DFT results

Q: What does r²SCAN ΔSCF on HSE06 geometries give for a Si atom (bonded to 3 C at 1.87 to 1.99 Å; 1.9 Å from the defect's centre; 1.8 Å into the 4H-SiC from the interface) at a C vacancy (charge 0; 3.7 Å into the 4H-SiC from the interface) in a stack of heterostructure of SiO2 on 4H-SiC with (1-100) substrate orientation (remark: atoms' shifts narrowly missed their lab check; one small model of the interface; the frozen core made Si's shifts 12% too large in test molecules)?
A: The core-level Si 2p binding-energy shift (relative to the mean line inside the 4H-SiC without the defect) is -0.56 eV.

Q: What does HSE06 ΔSCF give for a Si atom (bonded to 1 H at 1.60 Å and 3 Si at 2.32 to 2.33 Å; bonded to the added H; 8.7 Å into the Si from the other interface) at interstitial H (charge +1; 8.1 Å into the Si from the interface) in a stack of SiO2 on Si(001) under 1.5% biaxial compression (remark: atoms' shifts narrowly missed their lab check; one small model of the interface; the frozen core made Si's shifts 12% too large in test molecules)?
A: The core-level Si 2p binding-energy shift (relative to the mean line inside the Si without the defect) is 1.15 eV.

Task: estimate the HSE06 ΔSCF on r²SCAN geometries result for a vacancy on the O sublattice paired with Si on the Hf site in zircon-type hafnium silicate (charge +2, atom: Si with 6 O at 1.82 to 1.89 Å and 1 Si at 2.66 Å, part of the defect) (remark: such values missed their lab check; the frozen core may make Si's shifts 10 to 20% too large).
Answer: core-level Si 2p binding-energy shift (relative to the perfect crystal) 2.80 eV

Task: estimate the HSE06 ΔSCF on r²SCAN geometries result for O on C's site next to Si on C's site in 4H-SiC (P63mc) (4H polytype, charge 0, on the C site with 4 Si at 1.89 Å, atom: Si with 4 Si at 2.17 to 2.21 Å, part of the defect) (remark: such values missed their lab check; the frozen core may make Si's shifts 10 to 20% too large).
Answer: core-level Si 2p binding-energy shift (relative to the mean over Si's sites in the perfect crystal) -2.82 eV

Task: estimate the PBEsol ΔSCF on HSE06 geometries result for a Si atom (bonded to 4 O at 1.56 to 1.87 Å; 1.6 Å from the defect's centre; 4.6 Å into the amorphous SiO2 from the interface) at an O vacancy (charge +2; 5.7 Å into the amorphous SiO2 from the interface) in a stack of o-Hf0.5Zr0.5O2(100) on a-SiO2 (remark: atoms' shifts narrowly missed their lab check; one small model of the interface; the alloy is an ordered stand-in; includes a wider rearrangement of the stack; the frozen core made Si's shifts 12% too large in test molecules).
Answer: core-level Si 2p binding-energy shift (relative to the mean line inside the amorphous SiO2 without the defect) 1.55 eV, initial-state part of the Si 2p shift (relative to the mean line inside the amorphous SiO2 without the defect) 1.71 eV and final-state (screening) part of the Si 2p shift (relative to the mean line inside the amorphous SiO2 without the defect) -0.16 eV